Relaxed structures from a DFT study of Al(dmap)Cl2 adsorbed on Al-terminated Ni2Al3(10-11)

They can include metastable forms and reference structures, such as a clean host or a free molecule. Learned potentials proposed many of the starting structures, and made any amorphous part.

A slab (Al97C5Cl2H12NNi48O), relaxed in rev-vdW-DF2 with the first 80 atoms held:
166
Lattice="14.4624 0 0 -5.5086 13.3723 0 0 0 27.5" pbc="T T F"
Al 3.022 0.398 6
Al 11.372 2.069 6
Al 5.26 3.741 6
Al -0.852 5.412 6
Al 7.498 7.084 6
Al 1.386 8.755 6
Al 9.737 10.427 6
Al 3.625 12.099 6
Al 5.679 1.039 6.107
Al 8.526 1.554 6.054
Al -0.432 2.711 6.107
Al 2.414 3.226 6.054
Al 7.918 4.382 6.107
Al 10.764 4.897 6.054
Al 1.806 6.054 6.107
Al 4.652 6.569 6.054
Al 10.156 7.725 6.107
Al -1.46 8.24 6.054
Al 4.044 9.397 6.107
Al 6.891 9.912 6.054
Al -2.068 11.068 6.107
Al 0.779 11.583 6.054
Al 6.283 12.74 6.107
Al -5.333 13.255 6.054
Ni 1.365 1.507 7.418
Ni 9.716 3.178 7.418
Ni 3.604 4.85 7.418
Ni -2.508 6.521 7.418
Ni 5.842 8.193 7.418
Ni -0.27 9.864 7.418
Ni 8.081 11.536 7.418
Ni 1.969 13.207 7.418
Ni 10.133 0.478 7.528
Ni 4.022 2.149 7.528
Ni 12.372 3.821 7.528
Ni 6.26 5.492 7.528
Ni 0.148 7.164 7.528
Ni 8.498 8.835 7.528
Ni 2.386 10.507 7.528
Ni -3.725 12.178 7.528
Al 5.819 0.945 8.839
Al -0.292 2.617 8.839
Al 8.058 4.288 8.839
Al 1.946 5.96 8.839
Al 10.296 7.631 8.839
Al 4.184 9.303 8.839
Al -1.928 10.974 8.839
Al 6.423 12.646 8.839
Al 2.973 0.43 8.892
Al 8.477 1.587 8.946
Al 11.324 2.102 8.892
Al 2.365 3.258 8.946
Al 5.212 3.773 8.892
Al 10.716 4.929 8.946
Al -0.9 5.445 8.892
Al 4.604 6.601 8.946
Al 7.45 7.116 8.892
Al -1.508 8.273 8.946
Al 1.338 8.788 8.892
Al 6.843 9.944 8.946
Al 9.689 10.459 8.892
Al 0.73 11.616 8.946
Al 3.577 12.131 8.892
Al -5.381 13.287 8.946
Ni 10.275 0.383 10.257
Ni 4.163 2.054 10.257
Ni 12.514 3.726 10.257
Ni 6.402 5.397 10.257
Ni 0.29 7.069 10.257
Ni 8.64 8.74 10.257
Ni 2.529 10.412 10.257
Ni -3.583 12.083 10.257
Ni 12.932 1.025 10.366
Ni 6.82 2.696 10.366
Ni 0.708 4.368 10.366
Ni 9.058 6.04 10.366
Ni 2.946 7.711 10.366
Ni -3.166 9.383 10.366
Ni 5.185 11.054 10.366
Ni -0.927 12.726 10.366
Al 8.607 1.503 11.647
Al 2.495 3.166 11.643
Al 10.853 4.846 11.63
Al 4.741 6.523 11.647
Al -1.381 8.179 11.642
Al 0.857 11.529 11.648
Al -5.254 13.204 11.646
Al 5.793 0.964 11.715
Al -0.319 2.636 11.723
Al 8.032 4.308 11.719
Al 1.921 5.972 11.713
Al 10.256 7.664 11.738
Al 4.161 9.316 11.715
Al 6.981 9.842 11.694
Al -1.951 10.983 11.713
Al 6.406 12.66 11.713
Al 2.939 0.448 11.79
Al 11.289 2.125 11.778
Al 5.177 3.799 11.786
Al -0.923 5.463 11.765
Al 7.414 7.136 11.805
Al 1.297 8.814 11.772
Al 9.646 10.507 11.753
Al 3.53 12.163 11.766
Ni 13.113 0.911 13.196
Ni 6.999 2.59 13.208
Ni 0.898 4.239 13.208
Ni 9.255 5.939 13.179
Ni -2.557 6.552 13.218
Ni 3.106 7.592 13.167
Ni -2.997 9.238 13.241
Ni 5.318 10.96 13.177
Ni -0.761 12.607 13.204
Ni 1.28 1.547 13.287
Ni 9.633 3.233 13.274
Ni 3.528 4.914 13.281
Ni 5.782 8.281 13.298
Ni -0.36 9.922 13.275
Ni 7.97 11.556 13.312
Ni 1.868 13.274 13.277
Al 8.794 1.377 14.431
Al 2.715 3.029 14.416
Al 11.037 4.717 14.405
Al 4.917 6.439 14.431
Al -1.181 8.045 14.42
Al 9.657 10.282 14.44
Al 1.021 11.412 14.436
Al -5.056 13.019 14.416
Al 3.024 0.364 14.515
Al 5.583 1.114 14.464
Al 11.397 2.067 14.493
Al -0.483 2.743 14.489
Al 5.309 3.782 14.504
Al 7.879 4.465 14.479
Al -0.829 5.388 14.478
Al 1.744 6.101 14.477
Al 7.574 7.139 14.536
Al 1.398 8.746 14.486
Al 3.954 9.419 14.471
Al -2.19 11.114 14.451
Al 3.613 12.085 14.469
Al 6.198 12.811 14.456
Al 10.253 7.615 14.604
Al 6.877 9.905 14.67
O 6.995 9.752 16.529
Al 8.522 8.615 16.663
Cl 10.538 7.053 16.87
H 4.955 11.508 17.091
H 5.206 9.054 17.314
H 6.058 6.973 17.385
Cl 9.817 10.242 17.501
C 6.048 9.713 17.613
H 7.413 5.932 17.856
C 5.521 11.098 17.94
C 6.782 6.768 18.184
H 6.355 11.778 18.169
N 7.635 7.961 18.426
C 6.795 9.132 18.814
H 4.843 11.055 18.807
H 6.249 6.497 19.112
H 7.479 9.899 19.206
H 9.169 6.769 19.262
C 8.586 7.658 19.526
H 6.089 8.839 19.611
H 9.268 8.507 19.659
H 8.028 7.47 20.458

A slab (Al97C5Cl2H12NNi48O), relaxed in rev-vdW-DF2 with the first 80 atoms held:
166
Lattice="14.4624 0 0 -5.5086 13.3723 0 0 0 27.5" pbc="T T F"
Al 3.022 0.398 6
Al 11.372 2.069 6
Al 5.26 3.741 6
Al -0.852 5.412 6
Al 7.498 7.084 6
Al 1.386 8.755 6
Al 9.737 10.427 6
Al 3.625 12.099 6
Al 5.679 1.039 6.107
Al 8.526 1.554 6.054
Al -0.432 2.711 6.107
Al 2.414 3.226 6.054
Al 7.918 4.382 6.107
Al 10.764 4.897 6.054
Al 1.806 6.054 6.107
Al 4.652 6.569 6.054
Al 10.156 7.725 6.107
Al -1.46 8.24 6.054
Al 4.044 9.397 6.107
Al 6.891 9.912 6.054
Al -2.068 11.068 6.107
Al 0.779 11.583 6.054
Al 6.283 12.74 6.107
Al -5.333 13.255 6.054
Ni 1.365 1.507 7.418
Ni 9.716 3.178 7.418
Ni 3.604 4.85 7.418
Ni -2.508 6.521 7.418
Ni 5.842 8.193 7.418
Ni -0.27 9.864 7.418
Ni 8.081 11.536 7.418
Ni 1.969 13.207 7.418
Ni 10.133 0.478 7.528
Ni 4.022 2.149 7.528
Ni 12.372 3.821 7.528
Ni 6.26 5.492 7.528
Ni 0.148 7.164 7.528
Ni 8.498 8.835 7.528
Ni 2.386 10.507 7.528
Ni -3.725 12.178 7.528
Al 5.819 0.945 8.839
Al -0.292 2.617 8.839
Al 8.058 4.288 8.839
Al 1.946 5.96 8.839
Al 10.296 7.631 8.839
Al 4.184 9.303 8.839
Al -1.928 10.974 8.839
Al 6.423 12.646 8.839
Al 2.973 0.43 8.892
Al 8.477 1.587 8.946
Al 11.324 2.102 8.892
Al 2.365 3.258 8.946
Al 5.212 3.773 8.892
Al 10.716 4.929 8.946
Al -0.9 5.445 8.892
Al 4.604 6.601 8.946
Al 7.45 7.116 8.892
Al -1.508 8.273 8.946
Al 1.338 8.788 8.892
Al 6.843 9.944 8.946
Al 9.689 10.459 8.892
Al 0.73 11.616 8.946
Al 3.577 12.131 8.892
Al -5.381 13.287 8.946
Ni 10.275 0.383 10.257
Ni 4.163 2.054 10.257
Ni 12.514 3.726 10.257
Ni 6.402 5.397 10.257
Ni 0.29 7.069 10.257
Ni 8.64 8.74 10.257
Ni 2.529 10.412 10.257
Ni -3.583 12.083 10.257
Ni 12.932 1.025 10.366
Ni 6.82 2.696 10.366
Ni 0.708 4.368 10.366
Ni 9.058 6.04 10.366
Ni 2.946 7.711 10.366
Ni -3.166 9.383 10.366
Ni 5.185 11.054 10.366
Ni -0.927 12.726 10.366
Al 8.607 1.507 11.643
Al 2.482 3.171 11.64
Al 10.84 4.835 11.639
Al -1.377 8.189 11.645
Al 6.965 9.846 11.645
Al -5.247 13.2 11.644
Al 5.801 0.973 11.723
Al -0.325 2.637 11.727
Al 5.139 3.794 11.722
Al 1.915 5.98 11.715
Al 4.751 6.518 11.68
Al 10.278 7.641 11.708
Al 4.167 9.318 11.71
Al -1.953 10.992 11.717
Al 0.861 11.532 11.651
Al 6.404 12.659 11.714
Al 2.944 0.454 11.789
Al 11.291 2.118 11.766
Al 8.001 4.32 11.763
Al -0.939 5.469 11.775
Al 7.42 7.145 11.798
Al 1.298 8.817 11.775
Al 9.652 10.48 11.786
Al 3.54 12.158 11.775
Ni 13.125 0.897 13.201
Ni 0.884 4.249 13.202
Ni 9.223 5.895 13.208
Ni 3.102 7.61 13.181
Ni -2.992 9.257 13.211
Ni 5.362 10.942 13.194
Ni -0.753 12.624 13.204
Ni 1.296 1.568 13.286
Ni 7.037 2.594 13.259
Ni 9.664 3.219 13.261
Ni 3.518 4.947 13.273
Ni -2.586 6.586 13.268
Ni 5.74 8.219 13.269
Ni -0.358 9.93 13.28
Ni 7.991 11.578 13.289
Ni 1.88 13.262 13.272
Al 5.363 3.895 14.349
Al 8.837 1.339 14.406
Al 2.755 3.054 14.399
Al 11.048 4.728 14.407
Al -1.181 8.059 14.429
Al 7.142 9.687 14.424
Al 1.015 11.429 14.449
Al -5.047 13.06 14.421
Al 3.05 0.399 14.516
Al 5.59 1.148 14.467
Al 11.423 2.064 14.466
Al -0.471 2.747 14.494
Al -0.832 5.397 14.489
Al 1.728 6.109 14.476
Al 7.447 6.995 14.524
Al 10.048 7.75 14.456
Al 1.415 8.77 14.486
Al 4.011 9.434 14.472
Al 9.734 10.387 14.502
Al -2.155 11.123 14.47
Al 3.625 12.062 14.487
Al 6.207 12.785 14.473
Al 4.752 6.515 14.64
Al 8.054 4.326 14.673
O 8.137 4.473 16.558
Al 7.035 5.982 16.935
Cl 4.615 6.892 16.94
H 10.31 2.829 17.034
H 5.688 3.143 17.019
H 7.853 2.511 17.165
C 8.298 3.445 17.564
H 4.381 4.208 17.603
C 9.761 3.222 17.901
C 5.29 3.67 17.898
H 10.225 4.17 18.214
Cl 8.108 7.264 18.348
N 6.287 4.638 18.419
H 9.857 2.491 18.719
H 5.044 2.925 18.676
C 7.534 3.922 18.801
H 8.157 4.638 19.356
H 4.783 5.79 19.361
H 7.295 3.071 19.462
C 5.719 5.288 19.629
H 6.431 6.029 20.011
H 5.517 4.524 20.398

A slab (Al97C5Cl2H12NNi48O), relaxed in rev-vdW-DF2 with the first 80 atoms held:
166
Lattice="14.4624 0 0 -5.5086 13.3723 0 0 0 27.5" pbc="T T F"
Al 3.022 0.398 6
Al 11.372 2.069 6
Al 5.26 3.741 6
Al -0.852 5.412 6
Al 7.498 7.084 6
Al 1.386 8.755 6
Al 9.737 10.427 6
Al 3.625 12.099 6
Al 5.679 1.039 6.107
Al 8.526 1.554 6.054
Al -0.432 2.711 6.107
Al 2.414 3.226 6.054
Al 7.918 4.382 6.107
Al 10.764 4.897 6.054
Al 1.806 6.054 6.107
Al 4.652 6.569 6.054
Al 10.156 7.725 6.107
Al -1.46 8.24 6.054
Al 4.044 9.397 6.107
Al 6.891 9.912 6.054
Al -2.068 11.068 6.107
Al 0.779 11.583 6.054
Al 6.283 12.74 6.107
Al -5.333 13.255 6.054
Ni 1.365 1.507 7.418
Ni 9.716 3.178 7.418
Ni 3.604 4.85 7.418
Ni -2.508 6.521 7.418
Ni 5.842 8.193 7.418
Ni -0.27 9.864 7.418
Ni 8.081 11.536 7.418
Ni 1.969 13.207 7.418
Ni 10.133 0.478 7.528
Ni 4.022 2.149 7.528
Ni 12.372 3.821 7.528
Ni 6.26 5.492 7.528
Ni 0.148 7.164 7.528
Ni 8.498 8.835 7.528
Ni 2.386 10.507 7.528
Ni -3.725 12.178 7.528
Al 5.819 0.945 8.839
Al -0.292 2.617 8.839
Al 8.058 4.288 8.839
Al 1.946 5.96 8.839
Al 10.296 7.631 8.839
Al 4.184 9.303 8.839
Al -1.928 10.974 8.839
Al 6.423 12.646 8.839
Al 2.973 0.43 8.892
Al 8.477 1.587 8.946
Al 11.324 2.102 8.892
Al 2.365 3.258 8.946
Al 5.212 3.773 8.892
Al 10.716 4.929 8.946
Al -0.9 5.445 8.892
Al 4.604 6.601 8.946
Al 7.45 7.116 8.892
Al -1.508 8.273 8.946
Al 1.338 8.788 8.892
Al 6.843 9.944 8.946
Al 9.689 10.459 8.892
Al 0.73 11.616 8.946
Al 3.577 12.131 8.892
Al -5.381 13.287 8.946
Ni 10.275 0.383 10.257
Ni 4.163 2.054 10.257
Ni 12.514 3.726 10.257
Ni 6.402 5.397 10.257
Ni 0.29 7.069 10.257
Ni 8.64 8.74 10.257
Ni 2.529 10.412 10.257
Ni -3.583 12.083 10.257
Ni 12.932 1.025 10.366
Ni 6.82 2.696 10.366
Ni 0.708 4.368 10.366
Ni 9.058 6.04 10.366
Ni 2.946 7.711 10.366
Ni -3.166 9.383 10.366
Ni 5.185 11.054 10.366
Ni -0.927 12.726 10.366
Al 8.613 1.496 11.643
Al 2.493 3.172 11.639
Al 10.846 4.844 11.644
Al -1.372 8.183 11.638
Al 0.858 11.527 11.644
Al -5.253 13.198 11.646
Al 5.788 0.957 11.71
Al -0.321 2.635 11.715
Al 8.031 4.308 11.714
Al 1.926 5.98 11.715
Al 4.753 6.524 11.692
Al 10.273 7.647 11.711
Al 4.17 9.312 11.738
Al 6.964 9.837 11.673
Al 9.648 10.493 11.741
Al -1.954 11.001 11.715
Al 6.385 12.665 11.727
Al 2.936 0.454 11.777
Al 11.286 2.13 11.774
Al 5.164 3.797 11.754
Al -0.936 5.469 11.778
Al 1.297 8.811 11.759
Al 3.534 12.159 11.755
Al 7.416 7.139 11.85
Ni 6.989 2.571 13.143
Ni 13.1 0.918 13.191
Ni 0.873 4.244 13.193
Ni 9.238 5.918 13.19
Ni 3.128 7.608 13.229
Ni -2.974 9.269 13.155
Ni 5.357 10.93 13.225
Ni 8.007 11.596 13.242
Ni -0.736 12.596 13.229
Ni 1.274 1.554 13.286
Ni 9.624 3.239 13.28
Ni 3.515 4.897 13.262
Ni -2.595 6.575 13.277
Ni -0.353 9.922 13.256
Ni 1.882 13.269 13.255
Ni 5.743 8.245 13.396
Al 2.694 3.035 14.405
Al 5.296 3.719 14.437
Al 11.028 4.714 14.431
Al -1.229 8.084 14.435
Al 1.366 8.715 14.449
Al 9.77 10.406 14.415
Al 1.12 11.364 14.414
Al 3.675 12.163 14.439
Al -5.095 13.07 14.44
Al 3.03 0.363 14.485
Al 5.619 1.09 14.473
Al 8.721 1.423 14.452
Al 11.354 2.02 14.482
Al -0.53 2.767 14.47
Al 7.826 4.428 14.477
Al -0.83 5.418 14.491
Al 1.742 6.084 14.46
Al 10.093 7.79 14.466
Al 7.15 9.823 14.526
Al -2.12 11.088 14.484
Al 6.272 12.759 14.504
Al 4.787 6.365 14.585
Al 7.565 7.071 14.626
Al 3.961 9.467 14.564
O 4.831 6.581 16.45
Al 6.086 7.993 16.599
H 3.018 4.537 16.879
Cl 7.271 10.063 16.929
Cl 4.174 9.355 16.98
H 5.414 4.832 17.385
C 4.722 5.681 17.563
C 3.306 5.16 17.737
H 7.483 5.64 17.768
H 2.595 5.996 17.82
H 8.456 7.027 18.299
C 7.575 6.417 18.539
N 6.367 7.286 18.534
H 3.237 4.537 18.642
C 5.14 6.481 18.796
H 4.336 7.191 19.042
H 7.435 8.881 19.424
H 7.695 5.954 19.533
H 5.66 9.015 19.535
C 6.508 8.321 19.588
H 5.304 5.816 19.662
H 6.537 7.841 20.58

A slab (Al97C5Cl2H12NNi48O), relaxed in rev-vdW-DF2 with the first 80 atoms held:
166
Lattice="14.4624 0 0 -5.5086 13.3723 0 0 0 27.5" pbc="T T F"
Al 3.022 0.398 6
Al 11.372 2.069 6
Al 5.26 3.741 6
Al -0.852 5.412 6
Al 7.498 7.084 6
Al 1.386 8.755 6
Al 9.737 10.427 6
Al 3.625 12.099 6
Al 5.679 1.039 6.107
Al 8.526 1.554 6.054
Al -0.432 2.711 6.107
Al 2.414 3.226 6.054
Al 7.918 4.382 6.107
Al 10.764 4.897 6.054
Al 1.806 6.054 6.107
Al 4.652 6.569 6.054
Al 10.156 7.725 6.107
Al -1.46 8.24 6.054
Al 4.044 9.397 6.107
Al 6.891 9.912 6.054
Al -2.068 11.068 6.107
Al 0.779 11.583 6.054
Al 6.283 12.74 6.107
Al -5.333 13.255 6.054
Ni 1.365 1.507 7.418
Ni 9.716 3.178 7.418
Ni 3.604 4.85 7.418
Ni -2.508 6.521 7.418
Ni 5.842 8.193 7.418
Ni -0.27 9.864 7.418
Ni 8.081 11.536 7.418
Ni 1.969 13.207 7.418
Ni 10.133 0.478 7.528
Ni 4.022 2.149 7.528
Ni 12.372 3.821 7.528
Ni 6.26 5.492 7.528
Ni 0.148 7.164 7.528
Ni 8.498 8.835 7.528
Ni 2.386 10.507 7.528
Ni -3.725 12.178 7.528
Al 5.819 0.945 8.839
Al -0.292 2.617 8.839
Al 8.058 4.288 8.839
Al 1.946 5.96 8.839
Al 10.296 7.631 8.839
Al 4.184 9.303 8.839
Al -1.928 10.974 8.839
Al 6.423 12.646 8.839
Al 2.973 0.43 8.892
Al 8.477 1.587 8.946
Al 11.324 2.102 8.892
Al 2.365 3.258 8.946
Al 5.212 3.773 8.892
Al 10.716 4.929 8.946
Al -0.9 5.445 8.892
Al 4.604 6.601 8.946
Al 7.45 7.116 8.892
Al -1.508 8.273 8.946
Al 1.338 8.788 8.892
Al 6.843 9.944 8.946
Al 9.689 10.459 8.892
Al 0.73 11.616 8.946
Al 3.577 12.131 8.892
Al -5.381 13.287 8.946
Ni 10.275 0.383 10.257
Ni 4.163 2.054 10.257
Ni 12.514 3.726 10.257
Ni 6.402 5.397 10.257
Ni 0.29 7.069 10.257
Ni 8.64 8.74 10.257
Ni 2.529 10.412 10.257
Ni -3.583 12.083 10.257
Ni 12.932 1.025 10.366
Ni 6.82 2.696 10.366
Ni 0.708 4.368 10.366
Ni 9.058 6.04 10.366
Ni 2.946 7.711 10.366
Ni -3.166 9.383 10.366
Ni 5.185 11.054 10.366
Ni -0.927 12.726 10.366
Al 10.844 4.838 11.646
Al 4.736 6.521 11.634
Al -1.38 8.188 11.639
Al -5.255 13.198 11.632
Al 8.603 1.472 11.684
Al -0.317 2.636 11.708
Al 2.497 3.166 11.655
Al 8.041 4.298 11.7
Al 1.917 5.975 11.705
Al 10.264 7.651 11.726
Al 4.156 9.325 11.721
Al 6.971 9.859 11.66
Al -1.935 10.986 11.698
Al 0.884 11.536 11.701
Al 6.394 12.663 11.72
Al 2.924 0.445 11.765
Al 5.773 0.974 11.791
Al 11.285 2.132 11.763
Al 5.17 3.814 11.751
Al -0.937 5.468 11.778
Al 7.414 7.139 11.779
Al 1.292 8.813 11.764
Al 9.656 10.484 11.78
Al 3.539 12.155 11.795
Ni 13.125 0.903 13.178
Ni 6.979 2.589 13.169
Ni 0.871 4.259 13.2
Ni 9.235 5.924 13.204
Ni 3.127 7.583 13.168
Ni -2.994 9.256 13.198
Ni 5.341 10.95 13.24
Ni -0.756 12.625 13.188
Ni 1.277 1.573 13.26
Ni 9.625 3.231 13.258
Ni 3.505 4.914 13.254
Ni -2.592 6.563 13.283
Ni 5.762 8.246 13.281
Ni -0.361 9.929 13.277
Ni 8.004 11.587 13.278
Ni 1.902 13.225 13.37
Al 5.237 3.698 14.44
Al 7.817 4.436 14.439
Al 11.025 4.685 14.426
Al 4.926 6.37 14.415
Al -1.161 8.051 14.395
Al -2.192 11.162 14.41
Al -5.016 13.058 14.402
Al 3.08 0.456 14.463
Al 11.349 2.001 14.457
Al -0.525 2.747 14.463
Al 2.632 3.086 14.457
Al -0.843 5.388 14.495
Al 1.724 6.129 14.46
Al 7.527 7.089 14.49
Al 10.113 7.749 14.497
Al 1.441 8.796 14.453
Al 3.977 9.419 14.479
Al 7.113 9.76 14.462
Al 9.732 10.379 14.494
Al 6.246 12.789 14.476
Al 8.685 1.51 14.576
Al 3.629 12.105 14.561
Al 5.691 1.067 14.677
Al 0.846 11.426 14.654
O 0.625 11.785 16.491
Al 6.985 0.104 16.667
Cl 8.443 2.053 16.944
H -0.277 9.213 17.064
Cl 3.475 12.238 17.064
H -1.618 10.389 17.216
C -0.673 10.042 17.669
C 0.335 11.17 17.759
H 4.782 1.525 18.02
H 1.287 10.784 18.172
H -1.153 12.649 18.169
N 6.247 0.107 18.602
C -0.203 12.315 18.617
H -0.892 9.655 18.676
C 5.499 1.372 18.838
H 6.207 2.21 18.847
H 8.03 0.745 19.55
H 2.272 12.355 19.553
H -0.392 12 19.658
C 1.772 13.324 19.659
H 4.971 1.321 19.804
H 6.806 0.02 20.653
